Relaxed structures from a DFT study of these cases:
- tetrakis(dimethylamido)hafnium adsorbed on a full inhibitor layer of phenol (bound by phenol → C6H5O* + ½ H2; 2.5 per nm²) on bare Ru(0001)
- the reaction Hf(NMe2)4 → C8H23HfN4* + H* (by C-H scission; Hf(NMe2)4 = tetrakis(dimethylamido)hafnium) at a full inhibitor layer of phenol (bound by phenol → C6H5O* + ½ H2; 2.5 per nm²) on bare Ru(0001)
- the reaction [C6H5O]* + Hf(NMe2)4 → NMe2* + [C6H5O]Hf(NMe2)3* (Hf(NMe2)4 = tetrakis(dimethylamido)hafnium) at a full inhibitor layer of phenol (bound by phenol → C6H5O* + ½ H2; 2.5 per nm²) on bare Ru(0001)
- the reaction Hf(NMe2)4 → Hf(NMe2)3* + NMe2* (Hf(NMe2)4 = tetrakis(dimethylamido)hafnium) at a full inhibitor layer of phenol (bound by phenol → C6H5O* + ½ H2; 2.5 per nm²) on bare Ru(0001)
- tetrakis(dimethylamido)hafnium adsorbed on a full inhibitor layer of phenol (bound by phenol → C6H5O* + ½ H2; 2.5 per nm²), less one molecule per cell, on bare Ru(0001)
- the reaction Hf(NMe2)4 → C8H23HfN4* + H* (by C-H scission; Hf(NMe2)4 = tetrakis(dimethylamido)hafnium) at a full inhibitor layer of phenol (bound by phenol → C6H5O* + ½ H2; 2.5 per nm²), less one molecule per cell, on bare Ru(0001)
- the reaction Hf(NMe2)4 → Hf(NMe2)3* + NMe2* (Hf(NMe2)4 = tetrakis(dimethylamido)hafnium) at a full inhibitor layer of phenol (bound by phenol → C6H5O* + ½ H2; 2.5 per nm²), less one molecule per cell, on bare Ru(0001)
- the reaction [C6H5O]* + Hf(NMe2)4 → NMe2* + [C6H5O]Hf(NMe2)3* (Hf(NMe2)4 = tetrakis(dimethylamido)hafnium) at a full inhibitor layer of phenol (bound by phenol → C6H5O* + ½ H2; 2.5 per nm²), less one molecule per cell, on bare Ru(0001)

They can include metastable forms and reference structures, such as a clean host or a free molecule. Learned potentials proposed many of the starting structures, and made any amorphous part.

A slab (C26H39HfN4O3Ru100), relaxed in r2SCAN+rVV10 with the first 50 atoms held:
173
Lattice="13.485 0 0 -6.7425 11.6784 0 0 0 27.5" pbc="T T F"
Ru 0 1.557 6
Ru 2.697 1.557 6
Ru 5.394 1.557 6
Ru 8.091 1.557 6
Ru 10.788 1.557 6
Ru -1.349 3.893 6
Ru 1.348 3.893 6
Ru 4.045 3.893 6
Ru 6.742 3.893 6
Ru 9.439 3.893 6
Ru -2.697 6.229 6
Ru 0 6.229 6
Ru 2.697 6.229 6
Ru 5.394 6.229 6
Ru 8.091 6.229 6
Ru -4.046 8.564 6
Ru -1.349 8.564 6
Ru 1.348 8.564 6
Ru 4.045 8.564 6
Ru 6.742 8.564 6
Ru -5.394 10.9 6
Ru -2.697 10.9 6
Ru 0 10.9 6
Ru 2.697 10.9 6
Ru 5.394 10.9 6
Ru 1.348 0.779 8.126
Ru 4.045 0.779 8.126
Ru 6.742 0.779 8.126
Ru 9.439 0.779 8.126
Ru 12.136 0.779 8.126
Ru 0 3.114 8.126
Ru 2.697 3.114 8.126
Ru 5.394 3.114 8.126
Ru 8.091 3.114 8.126
Ru 10.788 3.114 8.126
Ru -1.349 5.45 8.126
Ru 1.348 5.45 8.126
Ru 4.045 5.45 8.126
Ru 6.742 5.45 8.126
Ru 9.439 5.45 8.126
Ru -2.697 7.786 8.126
Ru 0 7.786 8.126
Ru 2.697 7.786 8.126
Ru 5.394 7.786 8.126
Ru 8.091 7.786 8.126
Ru -4.046 10.121 8.126
Ru -1.349 10.121 8.126
Ru 1.348 10.121 8.126
Ru 4.045 10.121 8.126
Ru 6.742 10.121 8.126
Ru 10.8 1.549 10.241
Ru 2.689 1.566 10.247
Ru 5.394 1.559 10.224
Ru 8.101 1.559 10.25
Ru -1.347 3.891 10.246
Ru 6.746 3.894 10.25
Ru -2.68 6.222 10.23
Ru 0.005 6.219 10.247
Ru -4.046 8.573 10.228
Ru 1.342 8.567 10.244
Ru 4.045 8.565 10.225
Ru 6.737 8.56 10.248
Ru 2.697 10.895 10.241
Ru -0.001 1.552 10.262
Ru 1.353 3.889 10.261
Ru 4.041 3.896 10.274
Ru 9.446 3.893 10.256
Ru 2.708 6.221 10.268
Ru 5.39 6.218 10.289
Ru 8.089 6.224 10.253
Ru -1.353 8.564 10.261
Ru -5.393 10.9 10.259
Ru -2.691 10.902 10.263
Ru -0.005 10.905 10.262
Ru 5.401 10.893 10.253
Ru 1.316 0.754 12.297
Ru 4.013 0.773 12.326
Ru 6.805 0.77 12.323
Ru 9.494 0.797 12.274
Ru 12.15 0.79 12.299
Ru 10.793 3.041 12.281
Ru 0.001 3.096 12.316
Ru 2.653 3.106 12.304
Ru 5.405 3.109 12.305
Ru 8.143 3.076 12.287
Ru -1.309 5.422 12.306
Ru 1.319 5.434 12.28
Ru 6.771 5.44 12.35
Ru 9.494 5.396 12.343
Ru -2.679 7.79 12.334
Ru -0.006 7.768 12.267
Ru 2.639 7.772 12.314
Ru 5.386 7.781 12.325
Ru 8.106 7.806 12.308
Ru -4.088 10.137 12.286
Ru -1.325 10.102 12.337
Ru 1.347 10.109 12.291
Ru 4.046 10.141 12.335
Ru 6.773 10.149 12.296
Ru 4.01 5.417 12.385
C 4.236 2.117 14.399
C 6.691 2.107 14.405
C 5.467 2.852 14.436
H 0.169 3.599 14.422
O 7.099 5.514 14.439
C -2.743 5.935 14.358
C 8.267 6.101 14.41
C 8.379 7.56 14.432
C 2.611 9.177 14.362
C -1.287 11.618 14.417
C 4.207 0.681 14.46
C 6.709 0.672 14.463
C 9.463 5.3 14.485
C 3.789 6.993 14.472
C -2.605 7.372 14.467
C 2.562 7.742 14.454
C 5.055 7.7 14.461
C -3.787 8.158 14.453
C 5.067 9.136 14.466
C 3.857 9.893 14.482
O -1.293 10.312 14.452
H -1.863 5.324 14.595
O 3.776 5.684 14.648
H 1.686 9.709 14.616
H 7.606 2.638 14.677
H 3.328 2.662 14.667
H 5.472 3.858 14.835
H 5.887 7.128 14.85
H 1.665 7.261 14.823
H -3.699 9.196 14.767
H 5.983 9.645 14.765
H 3.343 0.174 14.876
H 7.572 0.161 14.878
H 9.381 4.283 14.852
H -1.689 7.798 14.861
H 7.586 8.105 14.93
H 3.859 10.892 14.904
H 1.329 1.615 15.25
H 0.514 5.175 15.161
C 0.422 4.107 15.402
N 1.61 3.577 15.971
H -0.476 3.956 16.029
C 1.461 2.157 16.207
H 2.333 1.749 16.721
H 6.907 4.519 16.742
H 0.574 1.931 16.818
Hf 3.032 4.81 16.879
H 5.886 5.939 16.894
H 0.907 7.971 16.98
H 3.277 8.805 17.017
H 5.918 2.272 17.114
N 4.901 4.119 17.273
C 6.081 4.953 17.324
N 2.651 6.798 17.261
H 4.576 7.639 17.296
H 0.615 6.28 17.426
C 1.286 7.132 17.592
C 3.546 7.886 17.564
H 4.273 2.182 17.779
C 5.183 2.786 17.754
H 0.353 3.686 18.188
H 6.435 5.091 18.358
H 1.175 7.426 18.647
H 3.532 8.137 18.637
N 2.327 4.169 18.722
H 5.594 2.804 18.775
C 0.968 3.835 19.076
H 0.919 2.913 19.679
H 0.493 4.626 19.681
H 4.124 4.689 19.682
C 3.092 4.428 19.925
H 2.665 5.258 20.511
H 3.112 3.549 20.588

A slab (C26H39HfN4O3Ru100), relaxed in r2SCAN+rVV10 with the first 50 atoms held:
173
Lattice="13.485 0 0 -6.7425 11.6784 0 0 0 27.5" pbc="T T F"
Ru 0 1.557 6
Ru 2.697 1.557 6
Ru 5.394 1.557 6
Ru 8.091 1.557 6
Ru 10.788 1.557 6
Ru -1.349 3.893 6
Ru 1.348 3.893 6
Ru 4.045 3.893 6
Ru 6.742 3.893 6
Ru 9.439 3.893 6
Ru -2.697 6.229 6
Ru 0 6.229 6
Ru 2.697 6.229 6
Ru 5.394 6.229 6
Ru 8.091 6.229 6
Ru -4.046 8.564 6
Ru -1.349 8.564 6
Ru 1.348 8.564 6
Ru 4.045 8.564 6
Ru 6.742 8.564 6
Ru -5.394 10.9 6
Ru -2.697 10.9 6
Ru 0 10.9 6
Ru 2.697 10.9 6
Ru 5.394 10.9 6
Ru 1.348 0.779 8.126
Ru 4.045 0.779 8.126
Ru 6.742 0.779 8.126
Ru 9.439 0.779 8.126
Ru 12.136 0.779 8.126
Ru 0 3.114 8.126
Ru 2.697 3.114 8.126
Ru 5.394 3.114 8.126
Ru 8.091 3.114 8.126
Ru 10.788 3.114 8.126
Ru -1.349 5.45 8.126
Ru 1.348 5.45 8.126
Ru 4.045 5.45 8.126
Ru 6.742 5.45 8.126
Ru 9.439 5.45 8.126
Ru -2.697 7.786 8.126
Ru 0 7.786 8.126
Ru 2.697 7.786 8.126
Ru 5.394 7.786 8.126
Ru 8.091 7.786 8.126
Ru -4.046 10.121 8.126
Ru -1.349 10.121 8.126
Ru 1.348 10.121 8.126
Ru 4.045 10.121 8.126
Ru 6.742 10.121 8.126
Ru 10.8 1.546 10.245
Ru 2.69 1.564 10.248
Ru 5.395 1.56 10.224
Ru -1.344 3.89 10.246
Ru -2.68 6.221 10.229
Ru -4.044 8.57 10.228
Ru 1.341 8.567 10.246
Ru 4.042 8.567 10.227
Ru 6.741 8.562 10.245
Ru 2.699 10.894 10.243
Ru 0 1.55 10.253
Ru 8.102 1.557 10.252
Ru 1.35 3.89 10.26
Ru 4.044 3.894 10.264
Ru 6.748 3.892 10.253
Ru 9.447 3.892 10.256
Ru 0.005 6.219 10.257
Ru 2.706 6.224 10.259
Ru 5.396 6.221 10.278
Ru 8.092 6.223 10.253
Ru -1.352 8.565 10.262
Ru -5.392 10.9 10.255
Ru -2.689 10.902 10.262
Ru -0.003 10.904 10.267
Ru 5.401 10.892 10.252
Ru 1.315 0.764 12.29
Ru 4.007 0.775 12.322
Ru 6.793 0.773 12.319
Ru 9.487 0.792 12.278
Ru 12.153 0.794 12.306
Ru 10.796 3.041 12.285
Ru 0 3.089 12.297
Ru 2.647 3.1 12.303
Ru 5.403 3.114 12.316
Ru 8.146 3.075 12.289
Ru -1.295 5.4 12.322
Ru 1.314 5.422 12.29
Ru 4.032 5.432 12.346
Ru 9.495 5.393 12.342
Ru -2.674 7.789 12.338
Ru -0.009 7.77 12.27
Ru 2.63 7.775 12.336
Ru 5.395 7.789 12.31
Ru 8.112 7.805 12.306
Ru -4.085 10.134 12.282
Ru -1.328 10.107 12.344
Ru 1.35 10.106 12.294
Ru 4.048 10.136 12.349
Ru 6.776 10.15 12.293
Ru 6.775 5.444 12.355
C 4.161 2.149 14.417
C 6.616 2.163 14.412
O 3.934 5.66 14.434
C -2.731 5.904 14.358
C 8.275 6.107 14.42
C 3.87 6.966 14.403
C 8.41 7.565 14.432
C 5.093 7.748 14.438
C -3.745 8.142 14.449
C 2.557 9.078 14.411
C -1.339 11.658 14.42
C 4.15 0.711 14.463
C 6.652 0.724 14.457
C 5.386 2.894 14.462
C 9.464 5.291 14.483
O 7.103 5.532 14.458
C -2.575 7.339 14.464
C 2.594 7.643 14.476
C 5.015 9.183 14.476
C 3.765 9.864 14.5
O -1.331 10.351 14.46
H -1.858 5.281 14.598
H 3.247 2.675 14.71
H 7.524 2.703 14.687
H 1.612 9.561 14.678
H 5.382 3.913 14.833
H 9.367 4.275 14.848
H 1.74 7.084 14.845
H -3.636 9.178 14.761
H 5.898 9.738 14.782
H 3.286 0.199 14.873
H 7.518 0.223 14.88
H 1.583 4.643 14.867
H 5.938 7.217 14.853
H -1.654 7.751 14.861
H 7.628 8.128 14.927
H 3.71 10.866 14.911
H 12.791 0.634 15.076
H 0.435 3.325 15.118
H -5.565 10.603 15.119
C 0.934 4.16 15.625
H 0.162 4.901 15.901
C 12.936 0.712 16.171
C -5.526 10.77 16.213
H -0.84 1.733 16.451
H -4.501 10.571 16.54
N 0.821 0.436 16.55
H 12.229 0.02 16.658
H 7.305 10.019 16.686
N 1.682 3.707 16.765
H 3.025 5.337 16.881
H 5.675 1.625 17.054
H 4.773 3.126 17.296
C 2.283 4.809 17.495
Hf 1.809 1.86 17.622
C 4.979 2.145 17.729
H 1.528 5.539 17.824
H -2.174 11.121 17.788
N 3.756 1.4 17.908
H 2.798 4.445 18.393
C 3.992 0.086 18.472
H 5.504 2.292 18.686
H -3.7 11.255 18.684
H 12.6 1.22 18.965
H 4.542 0.143 19.422
N 1.017 1.93 19.508
C -0.345 1.583 19.844
H -0.903 2.442 20.247
H 2.783 2.621 20.408
H -0.386 0.787 20.605
C 1.745 2.396 20.668
H 1.3 3.308 21.096
H 1.762 1.639 21.468

A slab (C26H39HfN4O3Ru100), relaxed in r2SCAN+rVV10 with the first 50 atoms held:
173
Lattice="13.485 0 0 -6.7425 11.6784 0 0 0 27.5" pbc="T T F"
Ru 0 1.557 6
Ru 2.697 1.557 6
Ru 5.394 1.557 6
Ru 8.091 1.557 6
Ru 10.788 1.557 6
Ru -1.349 3.893 6
Ru 1.348 3.893 6
Ru 4.045 3.893 6
Ru 6.742 3.893 6
Ru 9.439 3.893 6
Ru -2.697 6.229 6
Ru 0 6.229 6
Ru 2.697 6.229 6
Ru 5.394 6.229 6
Ru 8.091 6.229 6
Ru -4.046 8.564 6
Ru -1.349 8.564 6
Ru 1.348 8.564 6
Ru 4.045 8.564 6
Ru 6.742 8.564 6
Ru -5.394 10.9 6
Ru -2.697 10.9 6
Ru 0 10.9 6
Ru 2.697 10.9 6
Ru 5.394 10.9 6
Ru 1.348 0.779 8.126
Ru 4.045 0.779 8.126
Ru 6.742 0.779 8.126
Ru 9.439 0.779 8.126
Ru 12.136 0.779 8.126
Ru 0 3.114 8.126
Ru 2.697 3.114 8.126
Ru 5.394 3.114 8.126
Ru 8.091 3.114 8.126
Ru 10.788 3.114 8.126
Ru -1.349 5.45 8.126
Ru 1.348 5.45 8.126
Ru 4.045 5.45 8.126
Ru 6.742 5.45 8.126
Ru 9.439 5.45 8.126
Ru -2.697 7.786 8.126
Ru 0 7.786 8.126
Ru 2.697 7.786 8.126
Ru 5.394 7.786 8.126
Ru 8.091 7.786 8.126
Ru -4.046 10.121 8.126
Ru -1.349 10.121 8.126
Ru 1.348 10.121 8.126
Ru 4.045 10.121 8.126
Ru 6.742 10.121 8.126
Ru 10.792 1.546 10.241
Ru 5.394 1.559 10.223
Ru -1.333 3.884 10.24
Ru 1.359 3.881 10.242
Ru -2.685 6.215 10.23
Ru 0.009 6.214 10.239
Ru -4.042 8.573 10.229
Ru 1.34 8.572 10.238
Ru 4.04 8.564 10.222
Ru 6.74 8.56 10.245
Ru -5.393 10.896 10.244
Ru 2.696 10.897 10.242
Ru 5.399 10.881 10.245
Ru 0.002 1.562 10.269
Ru 2.691 1.566 10.25
Ru 8.101 1.561 10.25
Ru 4.047 3.89 10.265
Ru 6.751 3.891 10.264
Ru 9.447 3.885 10.279
Ru 2.703 6.223 10.252
Ru 5.393 6.221 10.276
Ru 8.088 6.223 10.254
Ru -1.357 8.567 10.258
Ru -2.691 10.9 10.264
Ru -0.006 10.904 10.264
Ru 1.34 0.729 12.31
Ru 12.141 0.732 12.285
Ru 4.023 0.771 12.319
Ru 6.798 0.771 12.323
Ru 9.462 0.781 12.265
Ru 2.646 3.117 12.314
Ru 5.399 3.109 12.32
Ru 8.126 3.076 12.302
Ru 10.81 3.071 12.327
Ru 1.305 5.432 12.28
Ru 4.02 5.427 12.34
Ru 9.477 5.419 12.327
Ru -1.29 5.468 12.279
Ru -2.678 7.784 12.331
Ru -0.014 7.757 12.257
Ru 2.614 7.767 12.328
Ru 5.379 7.786 12.308
Ru 8.096 7.816 12.309
Ru -1.328 10.108 12.339
Ru 1.354 10.108 12.288
Ru 4.036 10.116 12.341
Ru 6.763 10.141 12.279
Ru -4.094 10.152 12.29
Ru -0.045 3.086 12.422
Ru 6.767 5.448 12.355
H 1.319 2.294 13.389
H 11.175 3.28 14.222
H 12.257 0.394 14.264
C -1.158 3.154 14.299
C 6.697 2.144 14.415
O 3.905 5.638 14.427
C -2.797 6.185 14.417
C 8.203 6.218 14.428
C 3.819 6.944 14.394
C 5.033 7.738 14.436
C 8.259 7.677 14.446
C -3.947 8.338 14.42
C 2.479 9.035 14.383
C -1.284 11.657 14.419
C 4.214 0.726 14.463
C 6.713 0.706 14.465
C 4.245 2.163 14.452
C 5.474 2.89 14.479
C 9.442 5.479 14.481
O 7.073 5.571 14.471
C -2.724 7.614 14.487
C 2.536 7.603 14.461
C 4.94 9.171 14.483
C 3.679 9.834 14.481
O -1.296 10.351 14.458
H -0.797 4.132 14.625
H 3.337 2.693 14.736
H 7.616 2.673 14.679
H -1.891 5.641 14.676
H -3.914 9.397 14.68
H 1.529 9.508 14.652
H 5.491 3.914 14.832
H 1.678 7.041 14.807
H 5.815 9.734 14.802
H 3.348 0.215 14.866
H 7.578 0.189 14.869
H 9.401 4.474 14.884
H 5.871 7.208 14.865
H -1.833 8.105 14.858
H 7.434 8.216 14.889
H 3.587 10.822 14.909
H 10.792 1.148 15.001
C 11.871 0.99 15.163
N -0.91 2.207 15.321
H 1.793 5.024 15.411
H -5.598 11.576 15.508
H 12.018 0.31 16.012
H 0.266 4.786 16.292
C 1.364 4.809 16.399
C -5.49 11.141 16.513
H 3.88 4.037 16.585
H 7.348 10.247 16.55
H -4.451 10.789 16.613
N 1.855 3.551 16.935
Hf 0.307 2.281 17.023
H 1.588 5.652 17.07
C 3.233 3.626 17.368
N 0.906 0.414 17.55
H 3.598 2.632 17.634
H 11.132 1.679 18.025
H 3.334 4.279 18.247
N -0.787 2.978 18.577
H 10.594 3.225 18.693
C 11.364 2.444 18.775
C -5.743 11.505 18.87
H 7.082 10.631 18.97
H -4.72 11.165 19.086
H 0.538 4.393 19.364
C -0.462 3.997 19.549
H -1.175 4.834 19.515
H 0.717 0.556 19.631
H 11.257 1.975 19.764
H -0.483 3.598 20.574

A slab (C26H39HfN4O3Ru100), relaxed in r2SCAN+rVV10 with the first 50 atoms held:
173
Lattice="13.485 0 0 -6.7425 11.6784 0 0 0 27.5" pbc="T T F"
Ru 0 1.557 6
Ru 2.697 1.557 6
Ru 5.394 1.557 6
Ru 8.091 1.557 6
Ru 10.788 1.557 6
Ru -1.349 3.893 6
Ru 1.348 3.893 6
Ru 4.045 3.893 6
Ru 6.742 3.893 6
Ru 9.439 3.893 6
Ru -2.697 6.229 6
Ru 0 6.229 6
Ru 2.697 6.229 6
Ru 5.394 6.229 6
Ru 8.091 6.229 6
Ru -4.046 8.564 6
Ru -1.349 8.564 6
Ru 1.348 8.564 6
Ru 4.045 8.564 6
Ru 6.742 8.564 6
Ru -5.394 10.9 6
Ru -2.697 10.9 6
Ru 0 10.9 6
Ru 2.697 10.9 6
Ru 5.394 10.9 6
Ru 1.348 0.779 8.126
Ru 4.045 0.779 8.126
Ru 6.742 0.779 8.126
Ru 9.439 0.779 8.126
Ru 12.136 0.779 8.126
Ru 0 3.114 8.126
Ru 2.697 3.114 8.126
Ru 5.394 3.114 8.126
Ru 8.091 3.114 8.126
Ru 10.788 3.114 8.126
Ru -1.349 5.45 8.126
Ru 1.348 5.45 8.126
Ru 4.045 5.45 8.126
Ru 6.742 5.45 8.126
Ru 9.439 5.45 8.126
Ru -2.697 7.786 8.126
Ru 0 7.786 8.126
Ru 2.697 7.786 8.126
Ru 5.394 7.786 8.126
Ru 8.091 7.786 8.126
Ru -4.046 10.121 8.126
Ru -1.349 10.121 8.126
Ru 1.348 10.121 8.126
Ru 4.045 10.121 8.126
Ru 6.742 10.121 8.126
Ru 5.392 1.557 10.223
Ru 8.095 1.565 10.248
Ru 10.805 1.552 10.234
Ru -1.35 3.892 10.232
Ru 9.439 3.896 10.233
Ru -2.681 6.224 10.224
Ru 0.012 6.224 10.246
Ru 8.089 6.232 10.249
Ru -4.041 8.572 10.226
Ru 1.346 8.572 10.246
Ru 4.046 8.56 10.229
Ru 2.699 10.887 10.247
Ru -0.005 1.534 10.264
Ru 2.689 1.561 10.254
Ru 1.357 3.886 10.277
Ru 4.048 3.887 10.259
Ru 6.748 3.892 10.256
Ru 2.705 6.226 10.258
Ru 5.398 6.217 10.276
Ru -1.35 8.566 10.259
Ru 6.742 8.562 10.253
Ru -5.395 10.896 10.251
Ru -2.69 10.901 10.261
Ru -0.002 10.906 10.262
Ru 5.401 10.894 10.272
Ru 1.332 0.729 12.321
Ru 4.016 0.767 12.323
Ru 6.794 0.773 12.319
Ru 9.458 0.774 12.259
Ru -0.013 3.131 12.321
Ru 2.673 3.109 12.315
Ru 5.409 3.106 12.315
Ru 8.123 3.095 12.273
Ru 10.854 3.099 12.278
Ru 1.318 5.448 12.287
Ru 4.022 5.416 12.336
Ru 6.788 5.432 12.347
Ru 9.499 5.403 12.324
Ru -1.286 5.451 12.299
Ru -2.671 7.793 12.33
Ru 0.002 7.772 12.266
Ru 2.637 7.771 12.338
Ru 5.411 7.776 12.331
Ru 8.119 7.807 12.308
Ru -4.085 10.138 12.283
Ru -1.321 10.107 12.338
Ru 1.342 10.104 12.286
Ru 4.042 10.104 12.318
Ru 6.777 10.137 12.302
Ru 12.104 0.753 12.398
H 1.338 2.296 13.365
H 9.436 1.518 14.096
C 11.766 2.778 14.211
H -0.611 2.992 14.294
C 6.673 2.147 14.413
O 3.865 5.566 14.434
C -2.681 5.987 14.352
C 8.323 6.09 14.411
C 3.883 6.871 14.409
C 8.402 7.551 14.429
C -3.776 8.175 14.449
C 5.201 8.974 14.444
C 2.734 9.067 14.419
C -1.282 11.645 14.413
C 4.211 0.701 14.461
C 6.707 0.707 14.458
C 4.223 2.136 14.456
C 5.442 2.878 14.48
C 9.536 5.323 14.468
O 7.176 5.464 14.456
C -2.578 7.42 14.466
C 2.657 7.635 14.48
C 5.159 7.556 14.462
C 4.001 9.75 14.453
O -1.283 10.339 14.457
N 11.531 1.377 14.57
H -1.777 5.414 14.588
H 3.307 2.655 14.733
H 7.575 2.698 14.683
H 6.111 9.494 14.737
H 1.837 9.628 14.695
H 5.442 3.903 14.832
H 9.463 4.305 14.83
H 5.976 6.946 14.822
H -1.664 7.874 14.831
H -3.7 9.216 14.753
H 3.363 0.171 14.87
H 7.568 0.191 14.869
H 11.304 3.472 14.936
H 1.767 7.141 14.856
H 7.598 8.07 14.937
H 4.082 10.729 14.889
C 10.132 1.27 14.951
H 0.379 4.433 15.33
H 1.522 0.06 15.394
H 9.859 0.308 15.373
H -5.47 10.015 15.51
H 2.11 4.311 15.624
H 9.874 2.043 15.691
C 1.123 4.127 16.071
C -5.452 10.932 16.111
Hf -0.539 1.372 16.21
N 0.942 2.746 16.473
H -4.611 10.862 16.82
N 6.769 11.186 16.765
H 1.032 4.802 16.938
H 2.973 2.442 17.038
H 6.296 9.177 17.215
C 1.957 2.373 17.451
H 10.627 0.108 17.561
N 11.681 1.932 17.675
C 6.423 10.152 17.71
H 1.807 1.349 17.805
C 10.641 1.036 18.141
H 9.643 1.491 18.058
H -0.997 3.825 18.074
H 5.492 10.391 18.222
H 1.915 3.033 18.33
H 10.737 3.702 18.334
C -1.791 3.169 18.431
H 7.206 10.029 18.473
H 10.792 0.763 19.195
H -1.629 2.984 19.503

A slab (C26H39HfN4O3Ru100), relaxed in r2SCAN+rVV10 with the first 50 atoms held:
173
Lattice="13.485 0 0 -6.7425 11.6784 0 0 0 27.5" pbc="T T F"
Ru 0 1.557 6
Ru 2.697 1.557 6
Ru 5.394 1.557 6
Ru 8.091 1.557 6
Ru 10.788 1.557 6
Ru -1.349 3.893 6
Ru 1.348 3.893 6
Ru 4.045 3.893 6
Ru 6.742 3.893 6
Ru 9.439 3.893 6
Ru -2.697 6.229 6
Ru 0 6.229 6
Ru 2.697 6.229 6
Ru 5.394 6.229 6
Ru 8.091 6.229 6
Ru -4.046 8.564 6
Ru -1.349 8.564 6
Ru 1.348 8.564 6
Ru 4.045 8.564 6
Ru 6.742 8.564 6
Ru -5.394 10.9 6
Ru -2.697 10.9 6
Ru 0 10.9 6
Ru 2.697 10.9 6
Ru 5.394 10.9 6
Ru 1.348 0.779 8.126
Ru 4.045 0.779 8.126
Ru 6.742 0.779 8.126
Ru 9.439 0.779 8.126
Ru 12.136 0.779 8.126
Ru 0 3.114 8.126
Ru 2.697 3.114 8.126
Ru 5.394 3.114 8.126
Ru 8.091 3.114 8.126
Ru 10.788 3.114 8.126
Ru -1.349 5.45 8.126
Ru 1.348 5.45 8.126
Ru 4.045 5.45 8.126
Ru 6.742 5.45 8.126
Ru 9.439 5.45 8.126
Ru -2.697 7.786 8.126
Ru 0 7.786 8.126
Ru 2.697 7.786 8.126
Ru 5.394 7.786 8.126
Ru 8.091 7.786 8.126
Ru -4.046 10.121 8.126
Ru -1.349 10.121 8.126
Ru 1.348 10.121 8.126
Ru 4.045 10.121 8.126
Ru 6.742 10.121 8.126
Ru 10.798 1.53 10.237
Ru -0.011 1.562 10.241
Ru 2.694 1.571 10.248
Ru 5.395 1.556 10.225
Ru 8.1 1.561 10.247
Ru -1.331 3.898 10.244
Ru -2.684 6.221 10.235
Ru -4.042 8.57 10.227
Ru 1.347 8.564 10.248
Ru 4.036 8.567 10.222
Ru 6.742 8.561 10.238
Ru 2.695 10.896 10.237
Ru 1.345 3.894 10.262
Ru 4.04 3.888 10.271
Ru 6.745 3.894 10.257
Ru 9.433 3.899 10.262
Ru 0.006 6.217 10.253
Ru 2.702 6.222 10.269
Ru 5.394 6.217 10.27
Ru 8.09 6.222 10.256
Ru -1.349 8.564 10.263
Ru -5.393 10.893 10.252
Ru -2.685 10.901 10.263
Ru -0.001 10.9 10.263
Ru 5.398 10.897 10.252
Ru 10.758 3.074 12.246
Ru 1.354 0.738 12.265
Ru 4.012 0.77 12.337
Ru 6.807 0.767 12.322
Ru 9.466 0.786 12.269
Ru 2.659 3.122 12.303
Ru 5.394 3.109 12.306
Ru 8.13 3.078 12.29
Ru -1.301 5.435 12.316
Ru 1.299 5.409 12.296
Ru 4.023 5.421 12.346
Ru -2.676 7.786 12.335
Ru 0 7.762 12.272
Ru 2.646 7.758 12.347
Ru 5.389 7.796 12.276
Ru 8.102 7.814 12.307
Ru -4.08 10.131 12.28
Ru -1.319 10.098 12.341
Ru 1.365 10.105 12.304
Ru 6.772 10.138 12.283
Ru 12.183 0.824 12.358
Ru -0.021 3.069 12.388
Ru 9.481 5.402 12.359
Ru 6.756 5.454 12.359
Ru 4.06 10.162 12.359
N -0.691 1.923 14.099
H 1.179 0.936 14.422
C 4.185 2.103 14.426
C 6.645 2.132 14.394
C 5.408 2.854 14.438
H 10.89 2.854 14.376
C -2.791 5.938 14.374
C 8.215 6.17 14.441
C 3.823 7.211 14.375
C 8.368 7.623 14.439
C 5.071 7.938 14.378
C -3.783 8.187 14.445
C 2.527 9.305 14.402
C 4.999 9.387 14.423
C -1.297 11.623 14.422
C 4.185 0.667 14.477
C 6.689 0.695 14.46
C 9.396 5.341 14.503
O 7.038 5.604 14.5
C -2.62 7.374 14.466
C 2.56 7.864 14.496
C 3.749 10.066 14.507
O -1.287 10.318 14.468
H -1.922 5.317 14.62
O 3.902 5.852 14.61
H 3.268 2.624 14.712
H 7.549 2.682 14.663
H -3.667 9.227 14.747
H 1.588 9.786 14.691
H 5.896 9.927 14.727
H 5.423 3.87 14.808
H 3.337 0.135 14.896
H 7.558 0.204 14.884
H 9.275 4.335 14.888
H 1.699 7.322 14.871
H 5.886 7.413 14.857
H -1.693 7.784 14.851
H 7.59 8.206 14.918
H 3.706 11.08 14.891
C 0.336 1.378 14.982
C 11.735 2.442 14.956
H 0.716 5.192 15.243
H -0.075 0.579 15.618
H 11.31 1.642 15.581
H 0.754 2.165 15.627
H -1.378 3.238 15.614
C 0.516 5.353 16.309
H -0.076 6.277 16.412
Hf 3.689 5.589 16.629
H -0.12 4.525 16.654
H 6.548 4.666 16.86
H 6.427 2.923 17.036
N 1.739 5.406 17.072
H 6.068 8.494 17.226
H 3.768 9.28 17.338
H 4.287 1.881 17.374
N 4.626 3.963 17.379
H 6.425 6.775 17.419
C 6.073 3.876 17.452
N 4.379 7.268 17.529
H 2.469 8.135 17.701
C 5.772 7.581 17.765
C 3.996 2.782 17.935
H 2.908 2.867 17.891
C 3.517 8.371 17.905
H 6.435 3.947 18.487
C 1.506 5.446 18.506
H 0.901 6.316 18.798
H 5.979 7.746 18.833
H 0.99 4.541 18.855
H 4.286 2.624 18.984
H 3.609 8.612 18.975
H 2.455 5.511 19.056
